DFT results

Formula, Space group, System, Method, Remark, Result
an O vacancy holding two H in amorphous InGaZnO4 of low density (5.53 g/cm³), -, mean over sites, r2SCAN, a learned potential made the glass; not checked against measurements, "reaction energy per H for filling the vacancy from H₂ gas (negative = favorable), charge state 0 when empty and 0 when filled, Fermi level at the CBM 0.12 eV; reaction energy per H for filling the vacancy from H₂ gas (negative = favorable), charge state +2 when empty and 0 when filled, Fermi level at the CBM 0.28 eV"
"MgO:Be (rock salt, 6 Be_Mg in 16 f.u.)", -, "fully optimized lattice, most stable atomic arrangement found", r2SCAN+rVV10, not checked against measurements; the rock-salt cell is probably only metastable; the rock-salt cell is far from its ideal form, ΔE vs. 0.625 rocksalt MgO + 0.375 wurtzite BeO 337.6 meV per formula unit
SiGe (F-43m) with B on 3.7% of the Ge sites (8.7×10²⁰ cm⁻³), -, "ordered alloy, periodic array of neutral dopants, at the undoped r2SCAN lattice, no spin-orbit coupling", HSE06 on r2SCAN geometries, not checked against measurements, "Fermi level penetration into the valence band (rigid bands of the pure host, same hole density) 0.323 eV; density of states at the Fermi energy for a rigid-band model of the pristine host with equal hole density 4.3e+21 per eV per cm³"
amorphous Si₅₂N₅₆H₁₆ (a model of Si-rich SiN:H at 13 at.% H concentration), -, "reaction Si-Si + HF → Si-F + H-Si of one molecule with one Si-Si bond, at one 2.44 Å bond picked for a low product, with the attacked Si bonded to 3 N and 1 Si, and the leaving Si to 3 N and 1 Si at angles of 90°, 114° and 119° to the bond", r2SCAN+rVV10, the glass is a bond-switching model; the highest of 2 saddles; a higher saddle may lie on the way, ZPE(TS) − ZPE(free gas) − ZPE(empty glass) -0.05 eV
bare TiN(100) versus amorphous SiO₂ with 4.1 OH per nm², -, "initial uptake of bis(cyclopentadienyl)ruthenium with no inhibitor, precursor gas at 10 Pa", transition-state theory on r2SCAN+rVV10 (no better than guessing on published processes), "this method missed its lab check on sticking probabilities; first steps on ideal surfaces, not a film's selectivity; one patch of a glass that a learned potential made; the limits are for a further step that takes 1 s or no time; the slab has a lower form; this approach missed its lab check on selectivity; uptake on TiN(100) may be too high", lower end of the estimated range of log10 of the TiN(100) versus SiO₂ uptake-rate ratio at 150 °C 6.5; lower end of the estimated range of log10 of the TiN(100) versus SiO₂ uptake-rate ratio at 250 °C 4.5; lower end of the estimated range of log10 of the TiN(100) versus SiO₂ uptake-rate ratio at 350 °C 3.1; upper limit of lg(R_TiN(100)/R_SiO₂) at T = 150 °C 12.5; upper limit of lg(R_TiN(100)/R_SiO₂) at T = 250 °C 9.3; upper limit of lg(R_TiN(100)/R_SiO₂) at T = 350 °C 7.2
dissociation of adsorbed NHNH into adsorbed NHN and H on Mo/N-terminated β-Mo₂N(001), -, -, harmonic transition-state theory on rev-vdW-DF2, this method missed its lab check on barriers, "lg(k_fwd/s⁻¹) at 200 °C 3.2; lg(k_fwd/s⁻¹) at 300 °C 5.0; lg(k_fwd/s⁻¹) at 400 °C 6.3; log₁₀(k_−1/s⁻¹), reverse step, per site with θ = 1 for each reacting adsorbate, T = 300 °C 2.5; common logarithm of the reaction probability per molecule striking the surface from the gas at 300 °C 0.0"
near-interface oxygen vacancy in a-Al₂O₃/a-InGa₃Zn₂O₈, -, "6.7 Å into the amorphous InGa3Zn2O8 from interface 2, total charge +1, reaction: H in the O vacancy → the vacancy + H on a nearby anion", HISS, "one path at one site in one model; more than one step, with one saddle converged; the products have a lower arrangement; not checked against measurements", activation energy of the reverse reaction 1.85 eV
decomposition of adsorbed SiFCH₃ to adsorbed SiCH₃ and adsorbed F on the silicon-terminated (101̄1) face of hexagonal MoSi₂, -, -, harmonic transition-state theory on RPBE//rev-vdW-DF2, -, "lg(k_fwd/s⁻¹) at 200 °C 7.5; lg(k_fwd/s⁻¹) at 300 °C 8.3; lg(k_fwd/s⁻¹) at 400 °C 8.9; log₁₀(k_−1/s⁻¹), reverse step, per site with θ = 1 for each reacting adsorbate, T = 300 °C 6.8"
pristine W(110), -, "O atom (in CO; bonded to C) of reacted Mo(CO)6 (split into C5MoO5 (on W) and CO (on W)), coverage = 0.88/nm2", RPBE ΔSCF on r2SCAN+rVV10 geometries, "its lab check passed, but had no case like this; other products may be lower", BE(O 1s) relative to the Fermi edge with single-line experimental calibration 530.96 eV
[Mg(C₂H₄O₇P₂)(H₂O)₄]²⁻ dianion in the aqueous phase, -, "octahedral, singlet, ligand bound by 2 phosphoryl O, protonated at alcohol O; ligand, in any protonation state: 1-hydroxyethane-1,1-diphosphonate", B3LYP-D4/C-PCM with no outer waters, -, oxygen–hydrogen bond length for the most positive hydrogen 0.970 Å; zero-point vibrational energy 481.8 kJ/mol; coordination number of magnesium 6
substitutional Hf at the Ti site 1.3 Å below the Al-terminated Al₃Ti(110) surface, -, -, r2SCAN+rVV10 on rescaled rev-vdW-DF2 geometries, "the same calculation in rev-vdW-DF2 missed its lab check on pure metals; reference state: run without spin, though it may be magnetic", energy of the impurity at this site relative to the same kind of site 4.0 Å deep (negative means more stable here) -0.02 eV
Si₂N₂O (disilicon dinitride oxide), "Cmc2₁, #36", "substitutional Sn impurity at the Si site, total magnetization (μB): 0 for q = 0, 1 for q = -1", DD-r2SCAN + one-dimensional multiphonon theory with HSE06 coupling, "one charge is never the lowest (negative U); one vibration describes it poorly; near or past the s-wave limit, so it only shows fast capture; such values missed their lab check badly, and real capture can be far faster", "direct non-radiative multiphonon capture cross-section for electrons at 300 K, defect initially in charge state 0 9.4e-14 cm²"
N-vacancy defect near the interface between Si₂N₂O and Si(001), -, "0.2 Å into the Si from interface 1, total charge +1, reaction: the N vacancy + H2 → 2 H on its cations", r2SCAN, one path at one site in one model; not checked against measurements, energy barrier from the initial state to the transition state 1.07 eV; activation energy of the reverse reaction 2.45 eV; reaction energy -1.38 eV
the gas-phase ion-pair formation e⁻ + Mo(NH2)2 → Mo(NH2)⁺ + NH2⁻ + e⁻, -, -, B2GP-PLYP-D3(BJ)//ωB97X-D3(BJ), not checked against measurements, minimum energy thermochemically required for the reaction at 0 K 9.75 eV
perovskite-type SrTiO₃ in which carbon replaces 1 of the titanium atoms in 8 formula units, -, "stress-free, space group P1, pseudocubic axes a ≤ b ≤ c", PBEsol, "the same calculation in r2SCAN+rVV10 missed its lab check; the cell is polar, so this may be a frozen ferroelectric's response; omits the quantum motion that keeps real SrTiO3 non-polar", soft-mode frequency (E ∥ a) 89 cm⁻¹; soft-mode frequency (E ∥ b) 94 cm⁻¹; frequency of the c-polarised soft phonon 44 cm⁻¹; soft-mode fraction of the ionic dielectric constant along a 0.24; fractional soft-mode contribution to ε_ion along b 0.12; ratio of the soft-mode dielectric strength to the ionic permittivity along c 0.11
"co-substituted orthorhombic HfO₂ (space group Pbcn, No. 60) with cation-site occupancies of 12.5% Al and 6.25% Ti and 3.12% of the O sublattice unoccupied to balance the charge", -, "zero pressure, one Hf₂₆Al₄Ti₂O₆₂ SQS", r2SCAN+rVV10, -, mean atomic charge of Al from Bader analysis 2.59 e; mean atomic charge of Hf from Bader analysis 2.73 e; mean atomic charge of Ti from Bader analysis 2.34 e; mean atomic charge of O from Bader analysis -1.39 e
the reaction CCHCHO* → CCHCO* + H* on Ir(111), -, -, harmonic transition-state theory on RPBE//rev-vdW-DF2, -, "lg(k_fwd/s⁻¹) at 200 °C 8.8; lg(k_fwd/s⁻¹) at 300 °C 9.6; lg(k_fwd/s⁻¹) at 400 °C 10.2; log₁₀(k_−1/s⁻¹), reverse step, per site with θ = 1 for each reacting adsorbate, T = 300 °C 6.6"
"GaN (wurtzite), Zn content 4.17% and Ti content 4.17% of cation sites", -, "σ = 0, monodomain, single SQS configuration, Ga₄₄Zn₂Ti₂N₄₈", r2SCAN, the same calculation in r2SCAN+rVV10 missed its lab check, "d33 piezoelectric coefficient 2.7 pm/V; d31 piezoelectric coefficient -1.4 pm/V; d15 piezoelectric coefficient -2.7 pm/V; effective d33,f of a film clamped by its substrate, along c 1.97 pm/V"
Si–Ge oxidation by Cl₂(aq) in SiGe modeled as the Si(GeH₃)(OH)₂-GeH₃ cluster, -, "3 extra explicit waters, c(etchant) = 1 mol/L, oxidation in one step", LC-ωPBE-D3(BJ)/SMD//B3LYP-D4, this method missed its lab check, "complexation free energy at 25 °C (reactant complex minus separated reactants) 15.6 kJ/mol; Gibbs energy of activation Δ‡G at 25 °C referenced to the separated reactants (Si–Cl and Ge–Cl bond making, Si–Ge and Cl–Cl bond breaking) 90.6 kJ/mol; Gibbs free energy of the product complex relative to the separated reactants at 25 °C -361.2 kJ/mol"
gas-phase reaction Sn(nPr)4 → Sn(nPr)3 + nPr, -, -, PBE0-D3(BJ), -, BDE at 298 K 268.5 kJ/mol; entropy change of the reaction at 298 K and 1 bar 231 J/(mol K)
gas-phase reaction W(CO)5(N2) → W(CO)5 + N2, -, -, PBE0-D3(BJ), -, reactant W-N distance to the leaving group 2.115 Å; Wiberg-Mayer bond order to the leaving group (total) 0.49; relaxed stretching force constant of the bond being broken 155 N/m; q_Bader(leaving ligand) in the reactant -0.19 e; electronic dissociation energy to frozen fragments 118 kJ/mol
polar orthorhombic (Pca21) HfO2 with Sn on 3.12% of the cation sites and uncompensated vacancies on 3.12% of the O sites, -, "stress-free, one quasi-random Hf31SnO62 cell", HSE06, not checked against measurements, unit-cell edge length a 5.253 Å; lattice constant b 5.028 Å; lattice constant c 5.068 Å
aqueous Sn-O scission with F⁻ as the etching species (Sn(OH)₃-OSn(OH)₃ cluster for SnO₂), -, "1 further explicit water, etchant at 1 mol/L, a path on which the metal first binds the new group", ωB97M-V/SMD//B3LYP-D4, "this method missed its lab check; the change with temperature is unreliable; the metal has fewer neighbors than in many solids, so may react far more easily than its film; the metal may hold too few waters; with so few waters the separated reactants lie too high, so the etchant seems too reactive; ωB97M-V's barriers on metals are below measured ones; forms with a further bridge, which can be much lower, were left out", "overall free-energy barrier ΔG‡ (80 °C, largest climb from the reactants or any earlier minimum) 71.7 kJ/mol; common logarithm of the transition-state theory (TST) rate per bond per second in 1 molar etchant at 80 °C 2.3"
reaction 13/6 MoSi2(s) + Mo((CH3)3CN)2(N(CH3)2)2(g) → Si3N4(s) + 19/6 MoC(s) + 4/3 SiC(s) + 15/2 CH4(g), -, -, rev-vdW-DF2, "this method missed its lab check, putting depositions too far uphill", "ΔE_rxn (electronic) -10.04 eV; Gibbs reaction energy at 200 °C, all gases at 1 bar each -14.23 eV; Gibbs reaction energy at 300 °C, all gases at 1 bar each -14.95 eV; Gibbs reaction energy at 400 °C, all gases at 1 bar each -15.66 eV"
diamond cubic Si, Fd-3m, "C on Si's site next to Zn on Si's site, charge -1, spin 1/2, about Cs symmetry, nucleus: Si with 4 Si at 2.36 to 2.37 Å, 3.88 Å from the atom with the most spin, mean of 2 alike", r2SCAN on HSE06 geometries, the isotropic part lacks core polarization, ²⁹Si isotropic hyperfine coupling constant -9.48 MHz; anisotropic part b of the silicon-29 hyperfine interaction (where A∥ = a + 2b) -2.45 MHz
gas-phase dissociative ionization e⁻ + SnMe3(CH2SiMe3) → SnMe2(CH2SiMe3)⁺ + CH3 + 2 e⁻, -, -, PBE0-D3(BJ)//ωB97X-D3(BJ), not checked against measurements, minimum energy thermochemically required for the reaction at 0 K 8.82 eV
reaction RuO(Cp)* → Ru(Cp)* + O* on Ru(10-15), -, -, rev-vdW-DF2, this method missed its lab check, energy barrier for the surface reaction from the adsorbed initial state 0.12 eV
silicon (space group Fd-3m) substitutionally doped with boron to 9.2×10²⁰ atoms/cm³ (1.85 atomic percent), -, "periodically doped with neutral impurities, r2SCAN cell parameters from before doping, excluding SOC", r2SCAN, the same calculation in HSE06 missed its lab check, m*_opt (holes) 0.373 m₀; intraband plasma frequency 1.84 eV
isolated system of one neutral oxygen atom and one neutral neon atom, -, "lowest state found, E(AB) − E(A) − E(B)", scalar-relativistic MP2, not checked against measurements, two-body interaction energy at 2.2 Å separation 0.151 eV; two-body interaction energy at 2.4 Å separation 0.055 eV; two-body interaction energy at 2.6 Å separation 0.017 eV
"AlN (wurtzite), Mg content 16.7% and Hf content 16.7% of cation sites", -, "zero pressure, one Al₃₂Mg₈Hf₈N₄₈ SQS", r2SCAN+rVV10, -, longitudinal acoustic velocity along c (open circuit) 7.71 km s⁻¹
gas-phase reaction W(CO)5(PEt3) → W(CO)5 + PEt3, -, -, PBE0-D3(BJ), this method missed its lab check, BDE at 298 K 239.4 kJ/mol; entropy change of the reaction at 298 K and 1 bar 191 J/(mol K)
Si–Si oxidation reaction between the HO₂⁻ anion and the Si(OH)₃–SiH₂OH molecular cluster model of silicon in water, -, "reactants plus 3 explicit H2O, etchant conc. 1 M, multistep oxidative route", PBE0-D3(BJ)/SMD//B3LYP-D4, "this method missed its lab check; rough, as its top isn't a saddle", "overall free-energy barrier ΔG‡ (25 °C, largest climb from the reactants or any earlier minimum) 32.4 kJ/mol; common logarithm of the transition-state theory (TST) rate per bond per second in 1 molar etchant at 25 °C 7.1"